Simulation summary

Formula	Case	Functional	Remark	Result
bare GaN(10-10)	surface Ga atom (bonded to 3 N, and to Cl of the adsorbate; 0.1 Å below the adsorbate-free surface's top heavy atom) beside reacted AlMe2Cl (split into CH3AlCl (on Ga and N) and CH3 (on Ga)), coverage 1.01 per nm²	HSE06 ΔSCF on r2SCAN+rVV10 geometries	its lab check passed, but had no case like this; its calibration, in a metal, may not carry over; other products may be lower	core-level Ga 2p3/2 binding energy (from the vacuum level of the adsorbate-free surface, calibrated to one measured line) 1122.07 eV
Ru(0001), with a full layer of H in fcc hollows	Ga atom (in a molecule with no bond to the surface; bonded to 3 C) of intact adsorbed GaEt3, coverage 0.99 per nm²	RPBE ΔSCF on r2SCAN+rVV10 geometries	its lab check passed, but had no case like this; its calibration, in a metal, may not carry over; a charge-transfer final state, so the main line may lie higher	core-level Ga 2p3/2 binding energy (from the Fermi level, calibrated to one measured line) 1116.16 eV
Si(100)-(2×1) slab with one OH at the same end of every dimer in a row and one H at the opposite end	Ga atom (bonded to 3 Cl, and to O of the surface) of intact adsorbed GaCl3, surface coverage 0.85 nm⁻²	r2SCAN ΔSCF on r2SCAN+rVV10 geometries	its lab check passed, but had no case like this; the surface is metastable, as it has a lower form; its calibration, in a metal, may not carry over	core-level Ga 2p3/2 binding energy (from the vacuum level of the adsorbate-free surface, calibrated to one measured line) 1123.24 eV
hydroxylated m-ZrO₂(1̄11) at a bridging OH coverage of 4.5 nm⁻²	Ga atom (in C2H6Ga; bonded to 2 C, and to 2 O of the surface) of the adsorbed product of the step O-H* + GaMe3 → O-GaMe2* + CH4, surface coverage 0.75 nm⁻²	HSE06 ΔSCF on r2SCAN+rVV10 geometries	its lab check passed, but had no case like this; its calibration, in a metal, may not carry over; the product may have lower forms	core-level Ga 2p3/2 binding energy (from the vacuum level of the adsorbate-free surface, calibrated to one measured line) 1121.32 eV
β-phase Ga₂O₃ (010) facet with a hydroxyl layer of 5.8 terminally bound and 5.8 bridge-bonded OH per nm²	surface Ga atom (bonded to 5 O, and to O of the adsorbate; 1.8 Å below the adsorbate-free surface's top heavy atom) beside the adsorbed product of the step O-GaEt2* + H2O → O-GaEt(OH)* + C2H6 (earlier: GaEt3 binds at O-H and loses Et as C2H6), surface coverage 0.73 nm⁻²	PBEsol ΔSCF on r2SCAN+rVV10 geometries	its lab check passed, but had no case like this; its calibration, in a metal, may not carry over; the product may have lower forms	core-level Ga 2p3/2 binding energy (from the vacuum level of the adsorbate-free surface, calibrated to one measured line) 1122.05 eV
bare β-Si3N4(10-10)	Ga atom (in a molecule with no bond to the surface; bonded to 2 C) of intact adsorbed GaMe3, coverage 0.76 per nm²	r2SCAN ΔSCF on r2SCAN+rVV10 geometries	its lab check passed, but had no case like this; partly dissociated, with a bond stretched by over 18%; its calibration, in a metal, may not carry over; at best metastable, as a reacted form is lower; less sure, as electrons probably drifted into a level that the hole pulls down; a charge-transfer final state, so the main line may lie higher	core-level Ga 2p3/2 binding energy (from the vacuum level of the adsorbate-free surface, calibrated to one measured line) 1125.54 eV